Calculated properties

We ran r²SCAN on Ca7AgNb8F48 [P-1] (remark: the magnetic order is undecided) and found that its largest atomic magnetic moment is 0.46 Bohr magnetons, its μ0M is 0.07 T, its Fermi-level spin polarization magnitude is 100 % and its energy of the lowest non-ferromagnetic order relative to the ferromagnetic state is 1 meV per magnetic atom. When Ni2Si3 [Pnma] is calculated with r²SCAN, the enthalpy of formation is -0.25 eV per atom. We ran r²SCAN+rVV10 on Cs6MgTe4 [P63mc] and found that its bulk elastic modulus is 14 GPa. We ran r²SCAN+rVV10 on TiIn7Ga8Sb16 [I-42m] and found that its bulk elastic modulus is 50 GPa. We ran the study of doping limits (r²SCAN+rVV10, against HSE06's band edges) on C5H8O5N2 [P-1] and found that its upper limit of the Fermi level under n-type doping, measured down from the CBM is 2.07 eV and its p-type Fermi-level pinning energy above the valence-band maximum is 1.97 eV. When Co2AuTe4(103) [C2/m] (non-spin-polarized) is calculated with r²SCAN+rVV10, the work function φ is 4.72 eV. When a neutral O-site vacancy in Sc3RhO6 [R-3] (in the oxygen-rich limit) is calculated with r²SCAN, the ΔEf is 4.44 eV. We ran r²SCAN on Y5NiS4 [I4/m] and found that its atomic volume is 21.5 Å³/atom. We ran r²SCAN on Ruddlesden-Popper Ba2PbO4 [I4/mmm] and found that its net magnetization is 0.00 μB per atom. We ran r²SCAN on Nb3ZnN [Cmcm] and found that its shear modulus is 99 GPa and its modulus of elasticity is 257 GPa. We ran r²SCAN on Ba3SrCa2W2O12(11-2) [P1] and found that its specific surface energy is 1.14 J/m^2. We ran HSE06 on Dy2MoO6 [C2/c] and found that its density is 7.50 g/cm3 and its ΔE vs. competing phases is -25 meV/atom. We ran r²SCAN+U+rVV10 on NiPt3O6 [Cmmm] and found that its enthalpy of formation is -0.80 eV per atom. When barium zincate (BaZnO2) [P3121] is calculated with r²SCAN (on a learned potential's structures, which DFT didn't relax again where its forces were small, with any size correction from that potential's own relaxations), the diffusion barrier of oxygen vacancies along the easiest route is 0.85 eV. We ran HSE06 on AgGePS [Pca21] and found that its theoretical band-gap energy is 1.67 eV. When NbRu3 [P63/mmc] is calculated with r²SCAN, the bulk elastic modulus is 287 GPa. We ran r²SCAN on YSn2 [Cmcm] (face: (0 1 0), rich: Y) and found that its E_surf of the most favourable (010) termination at the Y-rich extreme is 0.84 J/m^2. We ran HSE06 on rutile titanium dioxide [P42/mnm] and found that its theoretical lowest direct bandgap is 3.38 eV. Experimentally, TiO2 (P42/mnm) has a smallest direct gap of 3.2 eV (rutile). We ran r²SCAN on PtSc7B24O48 [P1] and found that its enthalpy of formation is -2.75 eV per atom. We ran r²SCAN on Mn2Ti3O8 [C2/m] and found that its density is 4.35 g/cm3, its ΔE vs. competing phases is 41 meV/atom and its cohesive energy is 6.23 eV per atom. We ran r²SCAN+rVV10 on a (11-1) slab of tetraarsenic tetraselenide (As4Se4) [P21/c] and found that its specific surface energy is 0.18 J/m^2. When Na4CuO3(010) [Cc] is calculated with r²SCAN, the specific surface energy is 0.67 J/m^2. We ran r²SCAN+rVV10 on AgPN2 [I-42d] and found that its net magnetization is 0.00 μB per atom. We ran the study of a defect (r²SCAN+rVV10, against HSE06's band edges) on an interstitial Ni atom in Hg2Cd2ZnSe5 [I-4m2] and found that its mid-gap defect formation energy in the most favourable chemical-potential limit is 1.25 eV and its interstitial formation energy at mid-gap (elemental reference) is 0.96 eV.